[r2SCAN+rVV10] KCaBr2Cl (space group #63): net magnetic moment = 0.00 μB/atom
[GGA-PBE] Sr2ZnP2 (space group #187): net magnetic moment = 0.00 μB/atom
[HSE] K2RhInH6 (space group Fm-3m): net magnetic moment = 0.00 μB/atom
[r2SCAN+D4] tungstic oxide (WO3) (space group #107): net magnetic moment = 0.00 μB/atom
[HSE] NaCa2AgSb2 (space group #11): net magnetic moment = 0.00 μB/atom
[r2SCAN+rVV10] LiBiTe2 (space group P3m1): net magnetic moment = 0.00 μB/atom
[r2SCAN+rVV10] K3NaAu2As2 (space group C2/m): net magnetic moment = 0.00 μB/atom
[r²SCAN] CAs2O5 (space group #19): net magnetic moment = 0.00 μB/atom